DFT results

With HSE, we obtain for a pair made of a Ti-on-Hf substitution and a vacant O site (TiHf–VO) in monoclinic hafnium(IV) oxide (space group P21/c, No. 14) (charge -1, spin 1/2, on the O site with 3 Hf at a mean 2.08 Å, about C1 symmetry, nucleus: Hf with 6 O at 2.03 to 2.28 Å, 3.79 Å from the atom with the most spin) an atomic spin population (Voronoi partitioning) of -0.087 electrons, a site-projected net spin of s character (PAW sphere) of -0.002 electrons, a p-orbital spin population in the atom's PAW sphere of -0.002 electrons and a N_d↑ − N_d↓ in the atom's PAW sphere of -0.046 electrons.
With DD-PBE0 on HSE06 geometries, we obtain for B on Si's site next to a vacancy of Si in diamond cubic Si (space group Fd-3m) (charge -1, spin 1, about C3v symmetry, nucleus: Si with 4 Si at 2.36 to 2.37 Å, 3.99 Å from the atom with the most spin, mean of 6 alike) an atomic spin population (Voronoi partitioning) of 0.032 electrons.
With DD-PBE0 on HSE06 geometries, we obtain for a nitrogen–silicon divacancy (VN–VSi) in β-trisilicon tetranitride (charge +1, spin 1, on the N site with 3 Si at a mean 1.73 Å, about C1 symmetry, nucleus: Si with 4 N at 1.69 to 1.74 Å, 1.69 Å from the atom with the most spin) an atomic spin population (Voronoi partitioning) of 0.013 electrons.
With HSE, we obtain for F on C's site next to interstitial O in 4H-SiC (space group P63mc) (4H polytype, charge 0, spin 1/2, on the quasi-cubic site of C, about Cs symmetry, nucleus: Si with 4 C at 1.88 to 1.92 Å, 2.85 Å from the atom with the most spin, mean of 2 alike) (remark: probably depends on the cell's size) an atomic spin population (Voronoi partitioning) of 0.047 electrons, a site-projected net spin of s character (PAW sphere) of 0.003 electrons, a p-orbital spin population in the atom's PAW sphere of 0.008 electrons and a N_d↑ − N_d↓ in the atom's PAW sphere of 0.007 electrons.